Simulation summary

crystal  space group  method  remark  V$_5$Mo–Ti$_5$Mo mixing energy (Cmmm endmembers as reference) [meV/atom]
Ti$_4$VMo  Amm2  LDA  doubtful: it includes the strain energy of another functional's geometry  56.18